Compound & System & Method & Remark & Result \\
\hline
Si(100)-(2×1) passivated with one Cl per dimer atom (two per dimer) & etch step (*Si)SiCl3 + HCl(g) → *SiH + SiCl4(g) (HCl breaking the last Si-Si back bond; once the site has reacted with 2 Cl2; Ge in place of one of the site's Si neighbours), 1.18 nm² slab cell & HSE06-D3(BJ)//r²SCAN+rVV10 & not checked against measurements; includes the strain of a crowded layer; other bonds change too & reaction energy ΔE = E(separated products) − E(separated reactants) -2.64 eV; ΔE from separated reactants to adsorbed products, prior to desorption -3.05 eV; energy to desorb the gaseous product 0.41 eV \\
gas-phase dissociative ionization e⁻ + Ru(allyl)I(CO)3 → Ru(allyl)I(CO)2⁺ + CO + 2 e⁻ & - & r²SCAN-D4//ωB97X-D3(BJ) & not checked against measurements & E$_{th}$ (thermochemical, 0 K) 9.31 eV \\
boron solute at the Σ9 (114)[1$\bar{1}$0] coincidence-site-lattice symmetric tilt boundary in bcc molybdenum & ground-state solute position, one solute per 0.84 nm² of boundary & DFT-r2SCAN & - & minimum B-Mo distance from the solute 2.25 Å; net atomic charge of the B solute (Bader) -1.12 e; B solute Voronoi volume 10.6 Å³ \\
4H-SiC(000$\bar{1}$) with bilayer steps and an adsorbed H layer & reaction H* + H* → H2(g) (recombinative desorption) at an atom of a step's edge and a top atom bonded to it (Si-H and C-H), in-plane supercell area 2.62 nm² & ωB97M-V//r²SCAN+rVV10 & r2SCAN+rVV10 missed its lab check on barriers & activation barrier 3.64 eV; backward barrier from the adsorbed products 0.70 eV \\
transition state in the aqueous cleavage of the P-F bond of [PH(O)2-F]⁻ by OH⁻ & 3 further explicit waters, etchant at 1 mol/L, direct path with no adduct; at this point: P-O forms and P-F breaks & ωB97M-V/SMD//B3LYP-D4 & continuum solvation is poor at so high a charge & WBI(P–F_leaving) 0.43; q$_{IAO}$(central P) 1.94 e; intrinsic atomic orbital (IAO) charge of the departing fluorine -0.67 e; Wiberg bond index of the forming P–O bond 0.29 \\
gas-phase reaction P(nPr)Cl2 → PCl2 + nPr & - & CCSD(T)//PBE0-D3(BJ) & - & bond dissociation enthalpy, ΔH_298 288.2 kJ mol⁻¹ \\
gaseous Ru(C2H4)(CO)2 & name: dicarbonyl(ethylene)ruthenium & r²SCAN-D4//ωB97X-D3(BJ) & not checked against measurements & vertical ionization potential 8.30 eV; adiabatic IE 7.39 eV; vertical electron affinity EA_v 0.89 eV; EA_adiab 1.59 eV; vertical photodetachment energy of the anion 2.81 eV \\
Ag adatom on a free-standing h-BN monolayer with a 21.8° 5-7 grain boundary with B-B bonds & - & RPBE on r²SCAN+rVV10 geometries & not checked against measurements & out-of-plane diffusion barrier across the sheet from the top side, from the landing site 5.54 eV; out-of-plane diffusion barrier across the sheet from the bottom side, from the landing site 5.11 eV \\
bare (110) face of InP & C atom (bonded to 3 H and C) of intact adsorbed acetic acid, adsorbed at a surface density of 0.68 × 10¹⁴ per cm² & r²SCAN ΔSCF on r²SCAN+rVV10 geometries & not checked against measurements & C 1s XPS chemical shift referenced to the C atom bonded to C and 3 H in the free AcOH molecule -0.79 eV; C 1s BE shift due to initial-state effects (ref. C bound to 3 H and C in AcOH vapour) 0.79 eV; C 1s BE shift due to final-state effects (ref. C bound to 3 H and C in AcOH vapour) -1.58 eV \\
coincidence interface of B20 CoSi(001) with TiN(001) & near-coincidence 4:9 cell, rotated through 0°, TiN layer under -2.4% and -2.4% in-plane strain & RPBE & not checked against measurements; an idealized interface; the interface was relaxed in a higher electronic state; its electronic or magnetic state is unsure & work of separation between the interfacial CoSi layer and the rest of the CoSi 2.45 J m-2 \\
AsEt3 adsorbed on α-cristobalite SiO2(101) with 4.9 single silanols per nm² & associative (non-dissociative) adsorption at 0.61 nm⁻² & r²SCAN+rVV10 & - & nearest nonbonded approach of adsorbate As to surface H 2.32 Å; largest As-C bond length change, adsorbed minus free molecule -0.016 Å \\
gas-phase DEA pathway from CH$_2$(SiH$_3$)$_2$ to the fragment anion SiH$_3$⁻ and its neutral counterpart CH$_2$SiH$_3$ & parent molecule: 1,3-disilapropane & CCSD(T)//ωB97X-D3(BJ) & not checked against measurements & E$_{th}$ (thermochemical, 0 K) 2.33 eV \\
gas-phase dissociative electron attachment e⁻ + CoCp(C2H4)2 → Co(C2H4)2 + Cp⁻ & - & ωB97M-V//ωB97X-D3(BJ) & not checked against measurements; the double hybrid and the other functionals disagree; spin-contaminated & E$_{th}$ (thermochemical, 0 K) 0.95 eV \\
an O vacancy with 2 N in place of 2 O beside it near the interface of amorphous Al2O3 on amorphous InGaZnO4 & 5.1 Å into the amorphous Al2O3 from interface 1 & DFT-HSE06 & one site in one model; this method missed its lab check & one third of the trace of the 14N hyperfine tensor A, atom with the most spin, charge state +3 31.5 MHz \\
a-Si$_3$N$_4$ with 4.3 NH$_2$/nm² and 4.3 NH/nm² & reaction RuO4 → RuO4* (in which the surface's Si-N bond parts) at a full inhibitor layer of pivalic acid (bound by tBuCOOH + NH2* → C5H9O2* + NH3; 3.4 per nm²), 1.16 nm² supercell, gas pressure 10 Pa & transition-state theory on r²SCAN+rVV10 & not checked against measurements; a structure isn't fully relaxed; from a constrained structure, not a true saddle; its edge-sharing tetrahedra may be unusually reactive; its electronic state is in doubt; one patch of a glass that a learned potential made; other bonds change too; the slab has a lower form; with estimated vibrations & log₁₀ of the Arrhenius prefactor for the surface reaction starting from the adsorbed state, in s⁻¹, at 250 °C 12.3; base-10 logarithm of the unimolecular rate constant from the adsorbed state in s⁻¹ at 250 °C -25.3 \\
gas-phase bond fission of COS yielding CS + O & - & B2GP-PLYP-D3(BJ)//ωB97X-D3(BJ) & not checked against measurements & bond dissociation energy (BDE) at 0 K 6.99 eV \\
gaseous Ru(C2H4)⁺ & quartet, cation of: (ethylene)ruthenium & ωB97X-D3(BJ) & - & Ru Hirshfeld charge 0.80 e; Hirshfeld partial charge on the coordinated ethylene 0.20 e; Hirshfeld spin population on the Ru atom 2.91; Hirshfeld spin population on the ethylene ligand 0.09 \\
amorphous Ga-Zn oxide (Ga:Zn = 5:1) & O atom (bonded to 2 Ga and 1 Zn at 1.86 to 2.04 Å) (the higher in coupling of 2 such), defect-free, quenched sample 2 & DFT-r2SCAN & such values missed their lab check; a learned potential made the glass & ¹⁷O QCC (C_Q) 5.60 MHz; electric-field-gradient (EFG) asymmetry η 0.85 \\
amorphous InGaZnO$_4$ (a-InGaZnO$_4$) & O atom (neighbours Ga at 1.97 Å (which has 5 O), Zn at 2.11 Å (5 O), In at 2.16 Å (5 O), In at 2.33 Å (4 O); 3.54 Å from the defect) at an O vacancy (charge 0; the missing O was bonded to 2 In, 1 Ga and 1 Zn; nearest metals In at 1.9 Å, Zn at 2.0 Å, Ga at 2.0 Å, In at 2.1 Å and Zn at 3.3 Å) & r²SCAN with half a core hole & such values missed their lab check; a learned potential made the glass & O K-edge absorption onset shift relative to the same atom without the defect -0.19 eV; shift in the center of gravity of the O K-edge absorption relative to the same atom without the defect -0.20 eV \\
formation of Mo(NH)(PF$_3$)$_3$* and H* from Mo(NH$_2$)(PF$_3$)$_3$* on the Mo/N-terminated β-Mo$_2$N(001) slab & - & optB88-vdW//rev-vdW-DF2 & the same calculation in rev-vdW-DF2 missed its lab check & transition-state energy relative to the adsorbed reactant 1.59 eV \\
amorphous phase of In-Ga-Zn-O with 3:1:2 cation stoichiometry & Zn atom (bonded to 5 O; 2.45 Å from the defect) at interstitial H (charge -1; as H on metal; nearest metals In at 1.7 Å, Zn at 2.4 Å, Zn at 2.4 Å, Zn at 2.5 Å and In at 2.8 Å) & DFT-r2SCAN & such values missed their lab check; a learned potential made the glass; usually not the lowest form at this charge & ⁶⁷Zn quadrupole coupling constant (C_Q) 27.2 MHz; electric-field-gradient (EFG) asymmetry η 0.73 \\
otherwise unpassivated Ge(001)-(2×1) & reaction GeH2* → GeH* + H* (decomposition of an adsorbed fragment; the group's H moves to a surface Ge atom that is two bonds from its site) bridging the two atoms of one dimer (Ge and Ge), in-plane supercell area 2.56 nm² & r²SCAN+rVV10 & this method missed its lab check on barriers & activation barrier 0.98 eV; reverse barrier 1.10 eV \\
gaseous Mo(OMe)⁻ & quintet, anion of: methoxomolybdenum & B2GP-PLYP-D3(BJ)//ωB97X-D3(BJ) & - & electronic energy of the S = 3 state relative to the S = 2 state 0.28 eV \\
reaction cyclo[C(CH2CH3)CH(O)CHCHCHCH]* → PhEt* + O* on Ru(10-11) & PhEt: ethylbenzene & harmonic transition-state theory on optB88-vdW//rev-vdW-DF2 & the same calculation in rev-vdW-DF2 missed its lab check on barriers & log10(k$_f$/s⁻¹) at 200 °C 9.0; log10(k$_f$/s⁻¹) at 300 °C 9.7; log10(k$_f$/s⁻¹) at 400 °C 10.2; lg(k$_{rev}$/s⁻¹) at 300 °C, site-normalised, unit coverages -1.4 \\
reaction BCl$_2$(OH$_2$)(g) + e⁻ → BCl(OH$_2$)⁺(g) + Cl⁻(g) + e⁻ & - & r²SCAN-D4//ωB97X-D3(BJ) & not checked against measurements & E$_{th}$ (thermochemical, 0 K) 7.49 eV \\
substitutional S on the O site in freestanding SnO monolayer & - & rev-vdW-DF2 & not checked against measurements & formation energy when neutral (from α-S and O2 gas) 2.46 eV \\
SiHI$_3$* decomposition to SiI$_3$* + H* on the Si termination of C49-TiSi$_2$(021) in the a < c < b cell setting & - & RPBE//rev-vdW-DF2 & - & energy of the activated complex relative to the reactant in the gas phase 0.56 eV \\
SiCH₂CHCH₂/δ-Ni₂Si(100) (Ni-terminated, axes b < a < c) & - & rev-vdW-DF2 & - & net Bader charge of the adsorbate 0.24 e; adsorption-induced work function change at a coverage of one adsorbate per 1.05 nm² -0.52 eV; highest harmonic vibrational frequency of the adsorbate 3111 1/cm \\
gaseous Nb(NtBu)Cl & name: (tert-butylimido)chloroniobium & ωB97M-V//ωB97X-D3(BJ) & - & ΔE$_{relax}$ (cation, neutral geometry → cation geometry) -0.20 eV \\
bixbyite In$_2$O$_3$ & complex of a native O interstitial and Si substituting for In, charge +2, spin 1/2, on the In site with 6 O at a mean 2.19 Å, about C1 symmetry, nucleus: In with 6 O at 2.07 to 2.49 Å, 3.09 Å from the atom with the most spin & PBEsol on HSE06 geometries & the isotropic part lacks core polarization & A$_{iso}$(¹¹⁵In) -7.30 MHz; anisotropic ¹¹⁵In hyperfine interaction constant b (A∥ = a + 2b) 2.84 MHz \\
YF$_3$(010) slab & reaction Y* + F* + H2(g) → YH* + HF(g) at a top Y atom (originally bonded to 8 F), 1.66 nm² slab cell & HSE06-D3(BJ)//r²SCAN+rVV10 & not checked against measurements & ligand uptake energy (negative = exothermic) 2.26 eV \\
gaseous IrO3⁻ & triplet, anion of: iridium trioxide & B2GP-PLYP-D3(BJ)//ωB97X-D3(BJ) & the singlet is spin-contaminated, so the true gap is probably about twice this & S–T gap E$_{singlet}$ − E$_{triplet}$ (without ZPVE) 0.42 eV \\